r²SCAN+D3(BJ) run on Ti3S5Te (No. 156), P dopant on a Te site, 1 of 4 replaced finished: ΔE_sub = 0.71 eV
TM run on Ba2FeWO6 (Fm-3m), Bi substituting for Fe, 1 in 4 (remark: doubtful: it includes the strain energy of another functional's geometry) finished: ΔE_sub = 2.61 eV
PET-OMAD-S (machine-learned potential) run on Pb2SeS (P4/mmm), Sb substituting for Se, under +0.75% of biaxial strain in the (001) plane, 1 in 8 finished: ΔE_sub = 1.56 eV
r²SCAN run on In5Ga2P2As5 (No. 8), S dopant on a P site (next to 1 Ga and 3 In), 1 of 6 replaced finished: ΔE_sub = 0.05 eV
OFR2 run on Nb5Te4 (No. 87), B dopant on a Te site, 1 of 12 replaced (remark: doubtful: it includes the strain energy of another functional's geometry) finished: ΔE_sub = 1.10 eV
r²SCAN run on Ba2AuSn3 (Fmmm), Sb substituting for Sn (site 1 of 2), 1 in 12 finished: ΔE_sub = -0.24 eV
HSE run on Sc2CuSi3 (No. 69), Lu dopant on a Sc site (next to 2 Cu and 10 Si), 1 of 12 replaced (remark: doubtful: it includes the strain energy of another functional's geometry) finished: ΔE_sub = -0.09 eV
HSE run on ZrAg2 (No. 139), Ta dopant on a Zr site, 1 of 9 replaced finished: ΔE_sub = 1.78 eV
PET-MAD-S 1.6 (machine-learned potential) run on ordered GaP0.75Sb0.25 (No. 38), Bi dopant on a Sb site, 1 of 4 replaced finished: ΔE_sub = 0.75 eV
SG4 run on Sc3Pt2Al (C2/m), Cd substituting for Al, 1 in 6 (remark: doubtful: it includes the strain energy of another functional's geometry) finished: ΔE_sub = 0.47 eV
r²SCAN+rVV10 run on MgZr2Ir3 (No. 123), Pt dopant on an Ir site (next to 6 Ir, 4 Mg and 4 Zr), 1 of 12 replaced finished: ΔE_sub = -0.30 eV
MACE-MPA-0 (machine-learned potential) run on CaPtGe (P213), Na substituting for Ca, 1 in 8 finished: ΔE_sub = 1.30 eV